First-principles data

Compound  Symmetry  Case  experiment  Theory  Remark  Result
Hf2W3N5  P-6m2  -  -  GGA-PBE  -  calculated density 14.82 g/cm^3; average nearest-neighbor distance ⟨dNN⟩ 2.208 Å; a 2.959 Å; lattice constant c 14.46 Å; mean distance between the hafnium site and the 6 closest atoms 2.298 Å
manganese silicon nitride (MnSiN2)  Pna21  -  -  r²SCAN  -  orientationally averaged effective hole mass (harmonic average) 1.361 m₀; highest spin moment of any atom 3.865 Bohr magnetons
W3Ag  P2/m  -  -  WC  -  density of states N(E) averaged over approximately EF ± 0.2 eV 0.663 states/eV per atom; mean magnitude of the group velocity on the Fermi surface 3.730 10⁵ m/s
InAlO3  R3c  +1.5% uniaxial strain along [1-100], other dimensions held  -  GGA-PBEsol  -  E_strained − E_unstrained 2.383 meV per atom; uniaxial stress (+ tensile, − compressive) 5.399 GPa
VMoGe4  Pmc21  -  -  DFT-LDA  -  density of states N(E) averaged over approximately EF ± 0.4 eV 0.446 states/eV per atom
tungsten mononitride (WN)  P63mc  -  WN (phase not stated): Young's modulus 390 GPa (single crystal)  GGA-PBE  -  density of states N(E) averaged over approximately EF ± 0.2 eV 0.703 states/eV per atom; mean magnitude of the group velocity on the Fermi surface 3.850 10⁵ m/s; G_VRH 70.63 GPa; polycrystalline Young's modulus (Hill) 196.5 GPa; C11 352.3 GPa; C12 242.0 GPa
InS  Fm-3m  -  -  r²SCAN  -  density of states N(E) averaged over approximately EF ± 0.2 eV 0.469 states/eV per atom
GeTiO4  F-43m  -  -  GGA-PBEsol  -  static dielectric constant ε0 5.1
Ag2CuSn  Pmm2  -  -  GGA-PBE  -  average volume per atom 18.2 Å^3/atom
PdNiSn2  Pmn21  -  -  MACE-MPA-0 (machine-learned potential)  -  compression modulus 85 GPa
AgAl2S4  I4/mmm  -  -  GGA-PBE  -  density of states N(E) averaged over approximately EF ± 0.2 eV 0.549 states/eV per atom
NaCl-type lanthanum arsenide  -  uniaxial strain ε = -0.5% along [111]  -  PET-OMAD-S (machine-learned potential)  -  lowest q = 0 optical phonon frequency ν_opt (minus sign if imaginary) 108.8 cm^-1
Co2NiCu  R3m  (10-10) plane strained biaxially by +0.8%  -  EAM (force field)  -  E_strained − E_unstrained 1.153 meV per atom; half-trace of the in-plane stress tensor (compression negative) 2.025 GPa
Ga4SnO8  C2/m  (100) plane strained biaxially by +1.5%  -  MACE-MPA-0 (machine-learned potential)  -  E_strained − E_unstrained 4.583 meV per atom; half-trace of the in-plane stress tensor (compression negative) 4.030 GPa
In5B2N7  R3m  -  -  r²SCAN  -  average volume per atom 12.9 Å^3/atom
VZrN2Cl  F222  -  -  HSE  -  net magnetization 0.00 μ_B/atom
In2AlGaO6  Cm  (001) plane strained biaxially by +0.8%  -  GGA-PBEsol  -  E_strained − E_unstrained 0.432 meV per atom; half-trace of the in-plane stress tensor (compression negative) 1.111 GPa
Sr2Mn3F10  C2/m  -  -  r²SCAN  -  highest spin moment of any atom 4.610 Bohr magnetons
chalcopyrite CdSnP2  I-42d  -  formation enthalpy -89.8 kJ/mol  GGA-PBEsol  -  ΔEf -0.09 eV/atom
CrF2  P21/c  -1.2% biaxial strain in the (100) plane  -  PBE+D3(BJ)  -  distance from fluorine to the furthest atom in its first coordination sphere 1.984 Å; strain component in the direction normal to (100) 1.811 %
Mn3Fe2Ni5  P4/mmm  +0.75% biaxial strain in the (001) plane  -  GGA-PBE  -  calculated bandgap energy 0.00 eV
CoPd3Si4  Pm  -  -  MACE-MPA-0 (machine-learned potential)  -  compression modulus 156 GPa
MgZnGe2O6  R3  uniaxial strain ε = +1.2% along [11-20]  -  DFT-LDA  doubtful  orientationally averaged effective hole mass (harmonic average) 2.422 m₀
SiO2  P3121  -  band gap 9.0 eV (quartz, approximate)  HSEsol  -  calculated bandgap energy 7.76 eV
dolomite (CaMgC2O6)  -  -  -  PBE0@PBE  -  calculated minimum direct band gap 8.533 eV
zinc blende copper(I) chloride  -  -  band gap 3.3 eV (at the zone centre)  GW (G₀W₀@PBEsol)  -  calculated bandgap energy 1.40 eV
Ga6Al2P7As  P3m1  +2.25% biaxial strain in the (0001) plane  -  WC  -  calculated bandgap energy 0.94 eV
BaSrRu2O6  Imm2  -  -  SCAN  -  net magnetization 0.40 μ_B/atom
LiMgCl2  P4/mmm  external pressure of 10 GPa  -  GGA-PBEsol  -  calculated bandgap energy 0.00 eV
Hf4N4SO  Cm  -  -  GGA-PBE  -  CBM effective mass 1.15 m₀
yttrium chloride (YCl3)  -  free-standing 2D crystal, biaxial strain ε∥ = -1.5%  -  GGA-PBE  -  orientationally averaged effective hole mass (harmonic average) 1.547 m₀; E_strained − E_unstrained 2.395 meV per atom; average in-plane stress σ2D (+ tensile, − compressive) -0.400 N/m
BAlAsSb  Pm  -  -  GGA-PBE  -  calculated bandgap energy 0.00 eV